DFT results

We ran PBEsol+SOC on Si substituting for Al (site 2 of 5) in Ga3Al5N7P in P3m1 (1 in 15) (remark: doubtful) and found that its net spin magnetic moment per cell is 0.442 μB and its maximum local spin moment is 0.018 μB. We ran AM05 on a neutral vacant Ga site (site 2 of 4) in Al2Ga4PAs5 in Pm, no. 6 (24-atom cell) (remark: doubtful) and found that its net spin magnetic moment per cell is 0.157 μB and its maximum local spin moment is 0.041 μB. We ran HSE on Zn substituting for Cu in a sheet of CuC4N2H4Cl2 (1 in 4) (remark: doubtful: two programs disagree under PBEsol) and found that its net spin magnetic moment per cell is 3 μB and its maximum local spin moment is 0.698 μB. We ran GGA-PBEsol on a neutral Al-on-Mn antisite defect in Mn2Cr3AlS8 (manganese chromium aluminum sulfide) in R-3m, no. 166 (28-atom cell) (remark: doubtful: the moment doesn't fit the electron count, so bands are partly filled on this k-mesh) and found that its net spin magnetic moment per cell is 3.778 μB and its maximum local spin moment is 3.850 μB. When P substituting for O in rhombohedral LaGaO3 in R-3c (16.7% P) is calculated with r²SCAN, the net spin magnetic moment per cell is 1 μB and the maximum local spin moment is 0.485 μB. We ran r2SCAN+D3(BJ)-ATM on a neutral vacant Hg site in BaHgSnS4 (barium mercury tin sulfide) in Ama2, no. 40 (28-atom cell) (remark: doubtful: the moment doesn't fit the electron count, so bands are partly filled on this k-mesh) and found that its net spin magnetic moment per cell is 1.896 μB and its maximum local spin moment is 0.380 μB. When Cr substituting for Ta in KTaO3 in Pm-3m (25% Cr) is calculated with r²SCAN, the net spin magnetic moment per cell is 1 μB and the maximum local spin moment is 1.029 μB. We ran r²SCAN on a neutral vacant Rb site in K2RbSbBr6 in R3, no. 146 (40-atom cell) and found that its net spin magnetic moment per cell is 1 μB and its maximum local spin moment is 0.060 μB. We ran rVV10 on Bi substituting for Te in W2Se3Te in Pmm2 (1 in 4) (remark: doubtful: the moment doesn't fit the electron count, so bands are partly filled on this k-mesh) and found that its net spin magnetic moment per cell is 0.751 μB and its maximum local spin moment is 0.116 μB. When a neutral As-on-Ga antisite defect (site 1 of 5) in AlGa5As2Sb4 in Pmm2, no. 25 (24-atom cell) is calculated with r²SCAN, the net spin magnetic moment per cell is 0.000 μB and the maximum local spin moment is 0.000 μB. When NbGa5Se9 (niobium gallium selenide) in P1, no. 1 (far pair) is calculated with WC, the net spin magnetic moment per cell is 4 μB and the maximum local spin moment is 1.157 μB. We ran r2SCAN+D3(BJ)-ATM on substitutional Lu on the Hf site in HfS3 (hafnium sulfide) in P2_1/m, no. 11 (1 in 8) (remark: doubtful: the moment doesn't fit the electron count, so bands are partly filled on this k-mesh) and found that its net spin magnetic moment per cell is 0.888 μB and its maximum local spin moment is 0.072 μB.